When YNbGe [P4/nmm] is calculated with DFT (r2SCAN), the ΔEf is -0.74 eV/atom.
We ran DFT (r2SCAN) on Al1 Bi2 Ga5 P4 [Pmm2] and found that its ΔEf is -0.29 eV/atom.
We ran r²SCAN+rVV10 on Ba1 Ni1 Zn1 [P-6m2] and found that its ΔEf is -0.05 eV/atom.
When Al1 Hf4 N2 Zn1 [P-6m2] is calculated with hybrid DFT (HSE06) (remark: doubtful: it includes the strain energy of another functional's geometry), the ΔEf is -1.06 eV/atom.
When Hf2ZrPt3Ni3Zn3 [Imm2] is calculated with DFT (LDA) (remark: doubtful: it includes the strain energy of another functional's geometry), the ΔEf is -0.65 eV/atom.
When Hg1 Pb4 S3 Se2 [R3m] is calculated with MACE-MPA-0 (machine-learned potential), the ΔEf is -0.44 eV/atom.
When Mo1 Ta2 V2 W1 [P4mm] is calculated with PET-OMat-S (machine-learned potential), the ΔEf is -0.07 eV/atom.
We ran DFT (r2SCAN) on O5 Pb1 W1 [Cm] and found that its ΔEf is -1.61 eV/atom.